DFT results

C2H5 adsorbed on Rh(111) precovered with 3.0 CH2CHCH2 per nm², 1.01 nm² cell by rev-vdW-DF2 => closest C(ads)–Rh(surf) contact 2.10 Å, max. C-H bond length (adsorbate) 1.11 Å, carbon–carbon bond length in the adsorbate 1.52 Å
bulk AlN (P63mc) in which germanium occupies 6.25% of the aluminum positions (impurity density 3.0×10²¹ cm⁻³), non-SOC calculation, ordered array of neutral impurities, host at its undoped r2SCAN lattice constants by DFT-r2SCAN (remark: not checked against measurements; its carriers are neither clearly free nor bound) => calculated average in-gap impurity band energy relative to the VBM 4.76 eV, calculated lower edge of the in-gap impurity band relative to the VBM 3.74 eV, calculated upper edge of the in-gap impurity band relative to the VBM 5.33 eV, occupied fraction of the impurity-derived gap states 50 %, in-gap IB weight on Ge 36 %, fraction of the in-gap impurity band localized on the nearest neighbors of Ge 49 %
non-crystalline In–Ga–Zn oxide with [In]:[Ga]:[Zn] = 1:1:2, O atom (neighbours Zn at 1.99 Å (which has 5 O), In at 2.15 Å (6 O), In at 2.16 Å (5 O); 3.19 Å from the defect) at an O vacancy with one H 3.6 Å away (charge 0; as H on metal; the missing O was bonded to 1 In, 1 Ga and 2 Zn; the metals nearest to the vacant site are In at 2.0 Å, In at 2.0 Å, Zn at 2.1 Å, Ga at 2.6 Å and Zn at 3.3 Å) by DFT-r2SCAN (remark: not checked against measurements; a learned potential made the glass; it may ionize in a larger cell; this form is never the stable one in HSE06) => Fermi contact coupling A$_{iso}$ of ¹⁷O -44.2 MHz, ¹⁷O hyperfine principal value (smallest in magnitude) -37.3 MHz, principal ¹⁷O hyperfine coupling constant of intermediate magnitude -37.4 MHz, largest-magnitude ¹⁷O A-tensor principal component -57.9 MHz
β-phase Ga$_2$O$_3$ (C2/m) at a doping level of 1.6×10²¹ cm⁻³ (Se substituting for 4.17% of the Ga atoms), neutral dopant in a periodic supercell, site coordinated by 4 O, undoped r2SCAN lattice parameters, C$_s$ site symmetry, without SOC by DFT-r2SCAN (remark: not checked against measurements; another form is close in energy, and other methods may prefer it) => calculated centroid of the lowest minority-spin in-gap impurity band above the VBM 0.94 eV, calculated lowest minority-spin in-gap impurity band, lower edge relative to the valence band maximum 0.62 eV, calculated top of the lowest minority-spin impurity band in the gap above the valence band edge 1.04 eV, degree of occupation of the lowest minority-spin impurity band in the forbidden gap 100 %, selenium share of the lowest minority-spin impurity-derived band in the band gap 16 %, fraction of the lowest minority-spin in-gap impurity band localized on the neighbors of Se 65 %
TiSi (Pnma, orthorhombic), point defect Ta$_{\mathrm{Si}}$, element-rich limits at μ$_i$ = μ$_i$(pure element) or where a vacancy formation energy reaches zero, other compounds neglected by DFT-r2SCAN (remark: not checked against measurements) => solution energy of Ta under Ti-rich conditions, relative to bulk Ta 1.92 eV, solution energy of Ta under Si-rich conditions, relative to bulk Ta 3.53 eV
Nb (Im-3m), (111) surface, 16.2 Å slab, relaxed in the 1×1 cell, cut between atomic planes 0.95 Å apart by DFT-r2SCAN (remark: r2SCAN probably overstates the clean faces' magnetism) => work function Φ 3.9 eV; vs expt.: work function = 4.36 eV (bcc, single crystal, (111) face)
oxygen vacancy with incorporated hydrogen near the interface between amorphous SiO$_2$ and the amorphous InGaZnO$_4$ beneath it, at a depth of 5.6 Å in amorphous SiO$_2$ from interface 2 by DFT-HSE06 (remark: one site in one model; the passivant doesn't stay bonded at the defect; its depth differs with its charge; not checked against measurements) => binding energy of H relative to a free H atom (positive if bound), charge state +2 before and after binding 1.58 eV
wurtzite ZnO, point defect Pt$_{\mathrm{Zn}}$, neutral defect with 2 unpaired electrons, Pt moved off its site, directionally averaged by r2SCAN + T-matrix and Boltzmann transport (remark: this method missed its lab check; leaves out scattering by the defect's spin or reorientation; rough, as an atom is too loosely held to be harmonic) => threshold defect concentration (10% decrease in lattice thermal conductivity κ$_{lat}$, 300 K) 5.8e+18 cm⁻³, threshold defect concentration (50% decrease in lattice thermal conductivity κ$_{lat}$, 300 K) 9e+19 cm⁻³
clean Ru(0001) surface, Hf atom (bonded to H, 6 C and 2 Cl, and to 3 Ru of the surface) of intact adsorbed HfCp2Cl2, at a coverage of 0.99/nm² by RPBE ΔSCF on r2SCAN+rVV10 geometries (remark: its lab check passed, but had no case like this; partly dissociated, with a bond stretched by over 18%; its calibration, in a metal, may not carry over; less sure for a transition metal in a compound) => BE(Hf 4f7/2) relative to the Fermi edge with single-line experimental calibration 15.40 eV
MoC (P-6m2, hexagonal), vacancy-mediated palladium diffusion, on the Mo sublattice, in a pair with one Mo vacancy by RPBE on r2SCAN geometries (remark: not checked against measurements; activation energies built on it missed their lab check) => migration barrier within the (001) plane 3.15 eV, upper bound on the migration barrier for three-dimensional diffusion 3.42 eV, highest transition-state energy among the impurity hops, referenced to the ground-state impurity–vacancy complex 2.83 eV
SiO$_2$(101) (α-cristobalite, 4.9 F/nm²), etch step (*O)2SiF2 + CF3(g) → (*O)SiF2• + *OCF3 (CF3• breaking the Si-O back bond, from the O side; once the site has reacted with 1 HF), periodic slab with a lateral area of 1.63 nm² by r2SCAN+rVV10 => zero-point energy term in the adsorption energy of the pre-reaction complex 0.02 eV
shorted capacitor with Ta-ended TaN(111) electrodes on both sides of monoclinic (P21/c) HfO$_2$ (001), 8 cation planes thick, clamped to the polar phase's lattice, twofold axis a along the polar phase's long axis, rock-salt TaN strained to fit the film, abrupt single-domain model by PBEsol with a finer k-mesh on r2SCAN+rVV10 geometries (remark: the same calculation in HSE06 missed its lab check) => n-type Schottky barrier height Φ$_{Bn}$ (mean of the two interfaces) 0.51 eV, average p-type Schottky barrier height of the two interfaces 3.54 eV